Calculated properties

With r²SCAN, we obtain for the (10-10) facet of Ca10Pt7Si3 [P63/mcm, no. 193] (terminated by 2 Ca, with Si beneath) an E_vac − EF of 2.92 eV.

Calculations on the (001) facet of AlAuSm [Pnma, no. 62] (Al-terminated, with Au beneath) with r²SCAN yield an E_vac − EF of 4.13 eV.

Calculations on the (011) facet of ordered YMg0.25Zn0.75 [Pmmm, no. 47] (YMg-terminated, with YZn beneath) with r²SCAN yield an E_vac − EF of 3.06 eV.

Calculations on the (10-11) facet of Ga3MnNi4 [R-3m, no. 166] (Mn-terminated, with Ni beneath) with r²SCAN yield an E_vac − EF of 3.97 eV.

Calculations on the (110) facet of sigma-AlTa2 [P42/mnm, no. 136] (TaAl2-terminated, with Ta2Al2 beneath) with r²SCAN yield an E_vac − EF of 4.34 eV.

With r²SCAN, we obtain for the (01-12) facet of GaO2V [R-3m, no. 166] (O-terminated, with GaV beneath) an E_vac − EF of 3.92 eV.

Calculations on the (001) facet of AlLa2Pd3Si4 [P-4m2, no. 115] (La-terminated, with Si beneath) with r²SCAN yield an E_vac − EF of 2.40 eV.

Calculations on the (100) facet of TaW3 [Fm-3m, no. 225] (terminated by a half layer of TaW, with 2 W beneath) with r²SCAN yield an E_vac − EF of 3.71 eV.

Calculations on the (0001) surface of TiCr3Al2C2 [P3m1] (ending in Al over Cr and C) with r²SCAN yield an E_vac − EF of 4.36 eV.

Calculations on the (110) facet of half-Heusler GdPtSb (GdPtSb-terminated, with GdPtSb beneath) with r²SCAN yield an E_vac − EF of 3.58 eV.

With r²SCAN, we obtain for the (210) surface of MoCoB [Pnma] (ending in B over Mo) an E_vac − EF of 4.92 eV.

Calculations on the (10-10) facet of CuHoSi [P63/mmc, no. 194] (CuSi-terminated, with CuSi beneath) with r²SCAN yield an E_vac − EF of 4.69 eV.

Calculations on the (10-10) facet of B2Co3Y [P6/mmm, no. 191] (YCo-terminated, with B beneath) with r²SCAN yield an E_vac − EF of 3.93 eV.

Calculations on the (10-10) facet of Ba5Mg18Si13 [P-62m, no. 189] (Ba-terminated, with Si beneath) with r²SCAN yield an E_vac − EF of 2.41 eV.

Calculations on the (0001) facet of CInTiV [P-3m1, no. 164] (V-terminated, with C beneath) with r²SCAN yield an E_vac − EF of 4.71 eV.

Calculations on the (510) facet of Cu5Ga2Zn2 [C2/m, no. 12] (Ga-terminated, with Cu5Zn2 beneath) with r²SCAN yield an E_vac − EF of 4.49 eV.

With r²SCAN, we obtain for the (111) facet of AlNbRu2 [Fm-3m, no. 225] (terminated by a half layer of Nb, with Ru beneath) an E_vac − EF of 3.42 eV.

Calculations on the (100) surface of Nb5AlSn2 [I4/mcm] (ending in Nb over Sn) with r²SCAN yield an E_vac − EF of 4.34 eV.

Calculations on the (10-10) facet of AlB2-type B2Hf [P6/mmm, no. 191] (terminated by a half layer of Hf, with B beneath) with r²SCAN yield an E_vac − EF of 3.40 eV. Experimentally, B2Hf (P6/mmm) has a work function of 3.83 eV.

With r²SCAN, we obtain for the (103) facet of CaGe2IrMn [I-4m2, no. 119] (Mn-terminated, with Ge beneath) an E_vac − EF of 3.63 eV.

With r²SCAN, we obtain for the (010) facet of In4LaNi [Cmcm, no. 63] (In-terminated, with La beneath) an E_vac − EF of 3.86 eV.

Calculations on the (110) facet of Al8CaMn4 [I4/mmm, no. 139] (CaMn2-terminated, with 2 Al, 2 Al and 2 Mn beneath) with r²SCAN yield an E_vac − EF of 3.34 eV.

Calculations on the (210) facet of simple cubic Po (Po-terminated, with Po beneath) with r²SCAN+rVV10 yield an E_vac − EF of 4.49 eV.

Calculations on the (211) facet of A15 AuZr3 (Zr-terminated, with ZrAu beneath) with r²SCAN yield an E_vac − EF of 3.62 eV.

Calculations on the (100) facet of La5O17Ti5 [Pnnm, no. 58] (terminated by O (out of 5 O), with 4 O (out of 5 O) and O beneath) with r²SCAN yield an E_vac − EF of 3.24 eV.

With r²SCAN, we obtain for the (112) surface of Sr2CuOsO6 [I4/m] (ending in half a plane of O over O) an E_vac − EF of 4.71 eV.

Calculations on the (10-11) surface of Sc4PtZn2Ga [R-3m] (ending in Sc over Zn, Sc and Pt) with r²SCAN yield an E_vac − EF of 3.36 eV.

With r²SCAN, we obtain for the (111) facet of B2 HfPd (Hf-terminated, with Pd beneath) an E_vac − EF of 3.19 eV.

Calculations on the (111) facet of HgHo [Pm-3m, no. 221] (Hg-terminated, with Ho beneath) with r²SCAN yield an E_vac − EF of 3.86 eV.

Calculations on the (010) surface of Sc2SiS [Cmcm] (ending in S over Sc) with r²SCAN yield an E_vac − EF of 3.25 eV.

With r²SCAN, we obtain for the (001) facet of AsCu2 [P4/nmm, no. 129] (Cu-terminated, with As beneath) an E_vac − EF of 4.86 eV.

Calculations on the (101) facet of NdPd2Si2 [I4/mmm, no. 139] (terminated by a half layer of Nd, with Pd beneath) with r²SCAN yield an E_vac − EF of 2.85 eV.